Calculated properties

When AsSeBr in P2₁/m (in the unit cell of AsSeCl) is calculated with HSE06+D3(BJ) (remark: without LO-TO splitting), the highest Γ-point phonon frequency is 282 1/cm.

When Ru₃Nb₂La in P4/mmm (under biaxial strain of +0.8% in the (100) plane) is calculated with r2SCAN meta-GGA, the min. optical phonon freq. at Γ (imag. as negative) is 57.74 1/cm.

We ran MACE-MPA-0 (machine-learned potential) on In₂Mg₆C in P4/mmm and found that its bulk modulus is 46 GPa.

When ZnRb₂Cl₄ in I4/mmm (in the unit cell of Rb₂CdCl₄) is calculated with r2SCAN meta-GGA (remark: without LO-TO splitting), the highest Γ-point phonon frequency is 239 1/cm.

We ran r2SCAN meta-GGA on CaMg₃ in P6₃/mmc and found that its theoretical density is 1.746 g/cm^3, its avg. NN distance rNN is 3.269 Å, its unit cell dimension a is 6.853 Å, its c-axis length is 5.284 Å and its average of the 12 shortest interatomic distances from the Ca site is 3.397 Å.

We ran r2SCAN meta-GGA on Ta₂SrS₅O in Cm (under uniaxial strain of +2% in the [001] direction) and found that its unit cell dimension a is 6.250 Å, its unit-cell parameter b is 10.21 Å, its c-axis length is 6.413 Å, its theoretical density is 5.103 g/cm^3, its avg. NN distance rNN is 2.285 Å and its shortest S–neighbor distance in the first coordination shell is 2.419 Å.

We ran r²SCAN+SOC on In₂Ni₃Ti in P4/mmm and found that its volume is 15 Å³ per atom.

We ran PET-OMat-S (machine-learned potential) on PbSi₄C in Imm2 and found that its volume is 20 Å³ per atom.

When ScBrI2 in C2/m (at 1.5 GPa) is calculated with HSE06+D3, the volume is 33 Å³ per atom.

We ran r2SCAN meta-GGA on NbLuS₄ in I4₁/a (remark: doubtful: two programs disagree under PBEsol) and found that its reciprocal of the direction-averaged inverse hole effective mass is 0.968 m_0.

We ran PET-OMat-S (machine-learned potential) on CoAu₂Ba₂O₂Se₂ in I4/mmm and found that its modulus of rigidity (Hill average) is 25.50 GPa, its E_Hill is 67.77 GPa, its c11 is 112.6 GPa, its c12 is 67.36 GPa, its c13 is 53.91 GPa and its c33 is 63.00 GPa.

We ran r2SCAN meta-GGA on WTi2C3 in Cm (on the lattice of WMo2C3) (remark: doubtful) and found that its resistivity ρ at 300 K is 182 micro-ohm cm.

We ran HSE06 hybrid DFT on PtK₄P₂S₈ in P-1 and found that its min. optical phonon freq. at Γ (imag. as negative) is 41.52 1/cm.

We ran r2SCAN meta-GGA on Mg₂OS in Pmmn (under biaxial strain of +1.6% in the (001) plane) and found that its strain energy per atom is 4.461 meV/atom and its ⟨σ∥⟩ (tension positive) is 3.262 GPa.

We ran HSE06 hybrid DFT on Sc2YN3 in Cmcm and found that its calculated direct gap Eg,dir is 1.035 eV and its reciprocal of the direction-averaged inverse hole effective mass is 0.349 m_0.

We ran DFT (PBEsol) on Ta4WV in P4/mmm (remark: without LO-TO splitting) and found that its highest Γ-point phonon frequency is 218 1/cm.